DFT results

detailed balance with unit sticking on r2SCAN+rVV10//rev-vdW-DF2 predicts that CH₃CHCHN(CH₃)CH₃ on the Al-terminated (10-11) surface of Ni₂Al₃ (remark: the same calculation in rev-vdW-DF2 missed its lab check on binding energies) has a log₁₀ of the desorption rate coefficient in s⁻¹ at 200 °C of -5.2, a log₁₀ of the desorption rate coefficient in s⁻¹ at 300 °C of -0.9 and a log₁₀ of the desorption rate coefficient in s⁻¹ at 400 °C of 2.1. detailed balance with unit sticking on optB88-vdW//rev-vdW-DF2 gives AlF adsorbed on Rh(100) (remark: the same calculation in rev-vdW-DF2 missed its lab check on binding energies) a log₁₀ of the desorption rate coefficient in s⁻¹ at 200 °C of -21.1, a log₁₀ of the desorption rate coefficient in s⁻¹ at 300 °C of -14.7 and a log₁₀ of the desorption rate coefficient in s⁻¹ at 400 °C of -10.2.